At the r²SCAN level, the V_N^{×} defect in BaPdN in P4_2/mmc (supercell of 24 atoms) shows a density of states within about 0.4 eV of the Fermi level of 0.520 states/eV per atom.

According to r2SCAN+rVV10, the Ge_Al defect in γ-TiAl in P4/mmm (sublattice concentration 1/16) has a density of states within about 0.4 eV of the Fermi level of 0.779 states/eV per atom.

According to HSE06, the Bi_Sn defect in ordered Sn0.125Ge0.875 in C2/m (sublattice concentration 1/4) has a density of states within about 0.4 eV of the Fermi level of 0.139 states/eV per atom.

According to optB88-vdW, Ba4Rh2AgAuN2 in I4/mmm has a density of states within about 0.4 eV of the Fermi level of 0.427 states/eV per atom, a shear modulus (Hill average) of 29.85 GPa, a Young's modulus (Hill average) of 77.04 GPa, a Poisson's ratio (Hill average) of 0.290, a longitudinal speed of sound in a polycrystal of 3.807 km/s and a transverse speed of sound in a polycrystal of 2.069 km/s.

According to r²SCAN, Sc3PtGa5 in P-62m has a density of states within about 0.4 eV of the Fermi level of 0.241 states/eV per atom.

According to r2SCAN+rVV10, the Cd_Ta defect (13-fold site) in Ta2Se in P4/nmm (sublattice concentration 1/16) has a density of states within about 0.4 eV of the Fermi level of 0.419 states/eV per atom.

At the HSE06+D3(BJ) level, the Cl_Br defect in AuSe6Br2 in P-1 (sublattice concentration 1/6) (remark: doubtful: the average over energy may be far from the value at the Fermi level itself, and can even change the other way) shows a density of states within about 0.4 eV of the Fermi level of 0.280 states/eV per atom.

According to r²SCAN, Ca2CuN2 in I4/mmm has a density of states within about 0.4 eV of the Fermi level of 0.605 states/eV per atom.